Calculated properties

With HSE06, we obtain for the Ga vacancy-H complex in the near-interface region of coherent Al0.25Ga0.75N on (0001) GaN (4.2 Å into the Al0.25Ga0.75N from interface 1, the Ga face, (0001), of GaN against Al0.25Ga0.75N) (remark: one site in one model; this method missed its lab check) an isotropic 14N hyperfine splitting constant of the atom bearing the most spin density, in the 0 charge state of 16.0 MHz.

Calculations on an O vacancy with 2 N in place of 2 O beside it near the interface of amorphous HfO2 on amorphous Al2O3 (0.1 Å into the amorphous Al2O3 from interface 1) with HSE06 (remark: one site in one model; this method missed its lab check) yield an isotropic 14N hyperfine splitting constant of the atom bearing the most spin density, in the +5 charge state of 35.3 MHz.

With HSE06, we obtain for a Ga vacancy near the SiO2/GaN(1-100) interface (6.3 Å into the GaN from interface 1, at a site bonded to 4 N) (remark: one site in one model; the defect moves or rebonds away from this site; this method missed its lab check) an isotropic 14N hyperfine splitting constant of the atom bearing the most spin density, in the +4 charge state of 62.0 MHz.

With HSE06, we obtain for a Ga vacancy near the interface of Al2SiO5 on GaN(0001) (6.1 Å into the GaN from interface 1, the Ga face, (0001), of GaN against Al2SiO5, at a site bonded to 4 N) (remark: one site in one model; the defect moves or rebonds away from this site; this method missed its lab check) an isotropic 14N hyperfine splitting constant of the atom bearing the most spin density, in the +2 charge state of 54.7 MHz.